First-principles data

* RuCo2Cu (I-4m2): rMS-RPBEl net magnetic moment 1.32 μB per atom
* YScCr2O8 (I-4m2), (100) surface, 10.4 Å film: DFT-PBEsol net magnetic moment 0.17 μB per atom
* Ca2MnI6 (#162): DFT (LDA) net magnetic moment 0.56 μB per atom
* Ni8Cu (#139): DFT-PBEsol net magnetic moment 0.51 μB per atom
* U2OsAl3 (P63/mmc): DFT (r2SCAN) net magnetic moment 0.95 μB per atom
* Ti2Ag3AuGa2 (#99): TM net magnetic moment 0.24 μB per atom
* ScTa4Fe5 (#123), (1 1 0) facet, 6.4 Å film: DFT-PBEsol net magnetic moment 0.00 μB per atom
* Mn4FeNi3Ge4 (Imm2): DFT (r2SCAN) net magnetic moment 1.40 μB per atom
* HfAu2Zn, (110)-cut slab, about 9 Å thick, with Mn for the outermost Hf: hybrid DFT (HSE06) net magnetic moment 0.62 μB per atom
* FePt3 (#194), (10-10) facet, 9.5 Å film: DFT-PBEsol net magnetic moment 1.05 μB per atom
* FeCoZn (#107), (1 1 0) facet, 10.1 Å film: DFT (r2SCAN) net magnetic moment 1.46 μB per atom
* Fe5Pt4Pd (#123), (1 1 0) facet, 7.6 Å film: hybrid DFT (HSE06) net magnetic moment 1.88 μB per atom
* SrCo2Sb2 (I4/mmm), (101) surface, 12.0 Å film: DFT (r2SCAN) net magnetic moment 0.58 μB per atom
* Mn3N2 (#167), (0001) facet, 9.1 Å film: DFT (LDA) net magnetic moment 1.01 μB per atom
* UPS (#129), (1 0 0) facet, 14.8 Å film: DFT-PBEsol net magnetic moment 0.68 μB per atom
* IrPtCo6Ni2 (#6): r²SCAN+rVV10 net magnetic moment 1.36 μB per atom